Formula; Symmetry; Case; Functional; Remark; Result; measured
titanium oxyfluoride (TiOF₂); P4/mmm; P = 6 GPa; DFT (PBE); doubtful; hole effective mass (harmonic mean over directions) 0.733 m₀; -
PbZrO3; P4mm; -; r2SCAN+rVV10; -; hole effective mass (harmonic mean over directions) 0.583 m₀; -
MgZnO2; R-3m; +2.4% uniaxial strain along [0001], other dimensions held; PBE+D3; -; "hole effective mass (harmonic mean over directions) 1.082 m₀; energy difference ΔE with respect to the unstrained lattice 4.994 meV/atom; uniaxial normal stress (compression negative) 7.299 GPa"; -
LaLu2AlO6; Pmn21; -; r2SCAN meta-GGA; -; hole effective mass (harmonic mean over directions) 1.466 m₀; -
BaSnHf₂O₆; Pmm2; under biaxial strain of -0.8% in the (001) plane; DFT (PBEsol); doubtful; hole effective mass (harmonic mean over directions) 2.442 m₀; -
Ge2Al2O5; P-3m1; on the lattice of Ge2Ga2O5; DFT-LDA; -; hole effective mass (harmonic mean over directions) 1.054 m₀; -
antifluorite K2Se; Fm-3m; -; r2SCAN meta-GGA; doubtful; hole effective mass (harmonic mean over directions) 8.336 m₀; -
titanium orthosilicate (TiSiO₄); R3̄m; -; DFT (PBE); doubtful; hole effective mass (harmonic mean over directions) 1.732 m₀; -
gallium phosphide (GaP); -; -; PBE+D3(BJ); -; hole effective mass (harmonic mean over directions) 0.211 m₀; hole mass = 0.6 m_e (single value)
KAuS; Cmcm; -; r2SCAN meta-GGA; -; hole effective mass (harmonic mean over directions) 0.907 m₀; -
Ba₂ScTaO₆; P4/mmm; under biaxial strain of -3.6% in the (001) plane; DFT (PBE); doubtful; hole effective mass (harmonic mean over directions) 1.587 m₀; -
hafnium diselenide (HfSe₂); -; freestanding sheet; DFT (PBEsol); -; hole effective mass (harmonic mean over directions) 0.164 m₀; -